According to optB86b-vdW, monolayer boron phosphide on a polar monolayer of α-In2Se3-type Ga2S3 (2×2 on √3×√3 cells, rotated by 30°, the polar layer strained to fit, the polar layer's dipole towards boron phosphide, which lies on its fourfold side) (remark: not checked against measurements) has a valence band offset (boron phosphide's edge minus the polar layer's) of 0.370 eV, a valence band edge of boron phosphide relative to the vacuum below the polar layer of -6.705 eV, a conduction band offset (boron phosphide's edge minus the polar layer's) of -0.174 eV and a conduction band edge of boron phosphide relative to the vacuum below the polar layer of -5.788 eV.
At the optB86b-vdW level, a heterobilayer with HfS$_{2}$ on top of polar CuBiP$_{2}$S$_{6}$ (HfS$_{2}$ on the polar layer's Cu-free face, √3×√3 on 1×1 cells twisted by 30°, polar layer strained to fit with its dipole pointing away from the interface) (remark: not checked against measurements) shows a valence band offset (HfS2's edge minus the polar layer's) of -0.130 eV, a valence band edge of HfS2 relative to the vacuum below the polar layer of -6.157 eV, a conduction band offset (HfS2's edge minus the polar layer's) of -1.015 eV and a conduction band edge of HfS2 relative to the vacuum below the polar layer of -4.963 eV.
According to r2SCAN+rVV10, monolayer SnS2 on a polar monolayer of CuBiP2S6 (√3×√3 on 1×1 cells, rotated by 30°, the polar layer strained to fit, the polar layer's dipole towards SnS2, which lies on its side with the Cu) (remark: not checked against measurements) has a valence band offset (SnS2's edge minus the polar layer's) of -1.026 eV, a valence band edge of SnS2 relative to the vacuum below the polar layer of -7.431 eV, a conduction band offset (SnS2's edge minus the polar layer's) of -1.392 eV and a conduction band edge of SnS2 relative to the vacuum below the polar layer of -5.446 eV.
At the r2SCAN+rVV10 level, the bilayer of one H-WTe$_{2}$ layer on one polar CuInP$_{2}$S$_{6}$ layer (√3×√3 on 1×1 cells, rotated by 30°, the polar layer strained to fit, the polar layer's dipole towards H-WTe2, which lies on its side with the Cu) (remark: not checked against measurements) shows a valence band offset (H-WTe2's edge minus the polar layer's) of 1.115 eV, a valence band edge of H-WTe2 relative to the vacuum below the polar layer of -5.507 eV, a conduction band offset (H-WTe2's edge minus the polar layer's) of 0.119 eV and a conduction band edge of H-WTe2 relative to the vacuum below the polar layer of -4.330 eV.